low-density amorphous structure of InGaZnO4 at 5.24 grams per cubic centimetre, In atom (bonded to 6 O at 2.10 to 2.39 Å), defect-free, melt-quenched sample 7 | r2SCAN meta-GGA (remark: such values missed their lab check, which had only other elements; a learned potential made the glass) | indium-115 quadrupolar coupling C_Q: 140 MHz | ηQ: 0.33